{"formula": "AlN", "case": "Be_Al-Zn_Al", "xc": "DFT-HSE06", "remark": "another spin is within 0.1 eV", "μ_spin(q = +1) [μB]": 1, "μ_spin(q = 0) [μB]": 0}
{"formula": "orthorhombic SrTeO₄", "sg": "Pbcn", "case": "Li_Sr defect", "xc": "r2SCAN with HSE06 band edges", "E(0/-1) - E_VBM [eV]": 1.84, "E_CBM - E(0/-1) [eV]": 2.48}
{"formula": "monoclinic ZnTi(BO₃)₂", "sg": "P2₁/c", "case": "Si_B defect", "xc": "DD-RSH-CAM", "remark": "further charges may be stable", "E(+1/0) - E_VBM [eV]": 3.91, "E_CBM - E(+1/0) [eV]": 2.05}
{"formula": "hexagonal AlZr₃N₂", "sg": "P6₃/mmc", "case": "(101̄1) surface, terminated by Al (out of AlN) over Zr, Zr, N (out of AlN), Zr, N, AlN and Zr and, on the other side, terminated by Zr over N, Al (out of AlN), Zr, Zr, Zr, N (out of AlN) and N", "xc": "DFT-r2SCAN", "average surface energy of the two slab faces [J/m²]": 1.83, "mean direction-averaged surface stress (tensile positive) [N/m]": 2.2}
{"formula": "orthorhombic Y₃Pd₅", "sg": "Cmcm", "case": "(111) surface, terminated by Pd over YPd", "xc": "DFT-r2SCAN", "mean in-plane tensile surface stress [N/m]": 1.9}
{"formula": "GaP₀.₉₂₃N₀.₀₇₇", "sg": "F4̄3m", "case": "random-alloy phase", "xc": "DFT-r2SCAN", "atomic volume [Å³/atom]": 19.4}
{"formula": "orthorhombic BaAg₂In₅", "sg": "Immm", "case": "(103) surface, terminated by Ag over 2 In", "xc": "DFT-r2SCAN", "perpendicular relaxation of the outermost silver atoms away from the slab's central plane [Å]": -0.33}
{"formula": "monoclinic KNdW₂O₈", "sg": "C2/m", "case": "(111̄) surface, terminated by O over O, from the bulk band edges", "xc": "DFT-HSE06", "remark": "4f levels left out", "electron affinity [eV]": 3.03}
{"formula": "In7GaO12", "sg": "C2/c", "case": "Mg on In's site, site 4a at 0 0 0", "xc": "r2SCAN with HSE06 band edges", "remark": "further charges may be stable", "free-to-bound emission linewidth at 300 K (electron capture in charge state 0) [eV]": 0.53}
{"formula": "BaAg2SiSe4", "sg": "I-42m", "xc": "r2SCAN+rVV10", "minimum Si–Se interatomic distance [Å]": 2.27, "minimum Ag–Se interatomic distance [Å]": 2.69, "minimum Ba–Se interatomic distance [Å]": 3.36}
{"formula": "trigonal Sr₃ZnNb₂O₉", "sg": "P3̄m1", "case": "(101̄1) surface, terminated by a half layer of ZnO₂ over SrO", "xc": "DFT-r2SCAN", "mean direction-averaged surface stress (tensile positive) [N/m]": 0.2}
{"formula": "Mg2Rh5GeB2", "sg": "P4/mbm", "case": "(110) surface, ending in half a plane of Ge over MgRh2", "xc": "DFT-r2SCAN", "perpendicular relaxation of the outermost germanium atoms away from the slab's central plane [Å]": -0.22}
{"formula": "L10 NiPt", "case": "(100) surface, terminated by Pt over Ni", "xc": "DFT-r2SCAN", "work function φ [eV]": 4.87}
{"formula": "triclinic C₁₅H₁₆AgN₃O₃S", "sg": "P1̄", "case": "(110) surface, terminated by 2 H (out of C₂H₅S) over a half layer of C, C₂H₃S (out of C₂H₅S) and C₃H", "xc": "r2SCAN+rVV10", "mean in-plane tensile surface stress [N/m]": 0.1}
{"formula": "tetragonal Co₅B₂P", "sg": "I4/mcm", "case": "neutral Vac_P defect, P-rich growth conditions", "xc": "DFT-r2SCAN", "formation enthalpy [eV]": 2.36}
{"formula": "3C-SiC", "case": "Ta interstitial migration, q=+4, unpaired electrons: 1", "xc": "DFT-HSE06", "remark": "this method missed its lab check", "3D migration barrier [eV]": 2.46}
{"formula": "cubic VOs", "sg": "Pm3̄m", "case": "(111) surface, terminated by a half layer of Os over V", "xc": "DFT-r2SCAN", "mean in-plane tensile surface stress [N/m]": 1.9}
{"formula": "monoclinic Sr₂FeTaO₆", "sg": "P2₁/c", "case": "(010) surface, terminated by a half layer of O over a half layer of O and Sr₂FeTaO₂, from the bulk band edges", "xc": "r2SCAN+U", "valence band maximum below the vacuum level [eV]": 6.73}
{"formula": "FeSiB", "sg": "C2/m", "case": "(010) surface, ending in FeSiB over FeSiB", "xc": "DFT-r2SCAN", "perpendicular relaxation of the outermost silicon atoms away from the slab's central plane [Å]": 0.00, "perpendicular relaxation of the outermost iron atoms away from the slab's central plane [Å]": -0.17, "perpendicular relaxation of the outermost boron atoms away from the slab's central plane [Å]": -0.18}
{"formula": "rhombohedral BiAlO3", "sg": "R3c", "xc": "DFT-r2SCAN", "formation energy per atom [eV/atom]": -2.26}
{"formula": "hexagonal MgCN₂", "sg": "P6₃/mmc", "case": "Sc_Mg defect", "xc": "DD-RSH-CAM", "remark": "further charges may be stable", "E(+1/-1) - E_VBM [eV]": 5.02, "E_CBM - E(+1/-1) [eV]": 1.59}
{"formula": "Hg₀.₁₁₄Cd₀.₈₈₆Te", "sg": "F4̄3m", "case": "random-alloy phase", "xc": "DFT-HSE06", "computed band gap Eg [eV]": 1.36}
{"formula": "monoclinic Li(O₂)₄", "sg": "P2/m", "case": "(010) surface, terminated by 2 O over LiO₂", "xc": "r2SCAN+rVV10", "work function φ [eV]": 5.62}
{"formula": "SrSeO3", "sg": "P21/m", "case": "interstitial O", "xc": "DFT-HSE06", "remark": "further charges may be stable", "E(+2/0) - E_VBM [eV]": 0.62, "E_CBM - E(+2/0) [eV]": 4.53, "E(0/-1) - E_VBM [eV]": 2.46, "E_CBM - E(0/-1) [eV]": 2.69, "E(-1/-2) - E_VBM [eV]": 3.21, "E_CBM - E(-1/-2) [eV]": 1.94}